First-principles data

When the (101̄0) face of hexagonal Hf₅Al₃N in No. 193 is calculated with r²SCAN, the surface energy σ is 1.91 J/m².
We ran r²SCAN on the (311) face of cubic CdAl₅O₈ in No. 216 (remark: perhaps lowered by a distortion) and found that its surface energy σ is 0.10 J/m².
We ran r²SCAN on the (331) surface of Sm2TlTe in Fm-3m and found that its surface energy σ is 0.46 J/m².
When the (0001) face of trigonal InGeTe₃ in No. 162 is calculated with r2SCAN+rVV10, the surface energy σ is 0.14 J/m².
When the (101) surface of Sn5Se7 in C2/m is calculated with r²SCAN, the surface energy σ is 0.15 J/m².
We ran r²SCAN on the (001) surface of Cu3InTe4 in P-4m2 and found that its surface energy σ is 0.33 J/m².
When the (123̄2) face of rhombohedral CsBrF₆ in No. 148 is calculated with r2SCAN+rVV10, the surface energy σ is 0.23 J/m².
We ran r²SCAN on the (102) face of monoclinic CuNpS₂ in No. 14 and found that its surface energy σ is 0.52 J/m².
We ran r²SCAN on the (110) face of tetragonal Li₆TaNbTe₈ in No. 115 and found that its surface energy σ is 0.20 J/m².
We ran r²SCAN on the (130) face of orthorhombic AgZnGaS₃ in No. 20 and found that its surface energy σ is 0.46 J/m².
When the (10-11) surface of Y3ZrO6 in R-3 is calculated with r2SCAN+rVV10 (remark: may be polar), the surface energy σ is 1.34 J/m².
When the (201̄) face of monoclinic Ag₂HgSnTe₂S₂ in No. 5 is calculated with r²SCAN, the surface energy σ is 0.30 J/m².
When the (110) surface of orthorhombic ZnSiN2 in Pna21 is calculated with r²SCAN (remark: may be polar), the surface energy σ is 2.33 J/m².
When the (131) face of orthorhombic SmMnSi₂ in No. 63 is calculated with r²SCAN, the surface energy σ is 1.26 J/m².
When the (312) face of pyrite-type SnO₂ is calculated with r²SCAN, the surface energy σ is 1.58 J/m².
When the (121) surface of HgIn4Te3 in P2/c is calculated with r²SCAN, the surface energy σ is 0.20 J/m².
We ran r2SCAN+rVV10 on the (001) face of orthorhombic SrYCuTe₃ in No. 63 and found that its surface energy σ is 0.58 J/m².
We ran r²SCAN on the (121) surface of InGaO2 in Ima2 and found that its surface energy σ is 0.57 J/m².
We ran r²SCAN on the (210) surface of Zr3Si2 in P4/mbm and found that its surface energy σ is 2.23 J/m².
We ran r²SCAN on the (101̄4) face of rhombohedral MgHfO₃ in No. 148 and found that its surface energy σ is 1.20 J/m².
We ran r²SCAN on the (111) surface of Ti3Cu3O in Fd-3m and found that its surface energy σ is 1.89 J/m².
When the (310) face of orthorhombic CaZn₂O₃ in No. 36 is calculated with r²SCAN, the surface energy σ is 1.04 J/m².
When the (71-2) surface of Ag2ZnIn2S5 in Cm is calculated with r²SCAN, the surface energy σ is 0.46 J/m².
When the (312̄) face of X2 phase Y₂SiO₅ is calculated with r²SCAN, the surface energy σ is 1.31 J/m².
When the (110) face of tetragonal Sc₅Se₄ in No. 87 is calculated with r²SCAN, the surface energy σ is 0.51 J/m².
We ran r²SCAN on the (111) face of orthorhombic CaLaSn₂ in No. 38 and found that its surface energy σ is 0.63 J/m².
We ran r²SCAN on the (102) surface of TiCu3 in Pmmn and found that its surface energy σ is 2.09 J/m².
We ran r²SCAN on the (101̄1) face of trigonal NdHf₂N₃ in No. 164 and found that its surface energy σ is 1.84 J/m².
When the (111) face of cubic Li₂AgIn in No. 216 is calculated with r²SCAN, the surface energy σ is 0.71 J/m².
We ran r²SCAN on the (111̄) face of monoclinic LiSrMgSiN₃ in No. 12 and found that its surface energy σ is 1.11 J/m².
We ran r²SCAN on the (112̄0) face of hexagonal LaAg₂Zn₃ in No. 191 and found that its surface energy σ is 1.05 J/m².
We ran r²SCAN on the (112) face of orthorhombic Ta₃W in No. 71 and found that its surface energy σ is 2.81 J/m².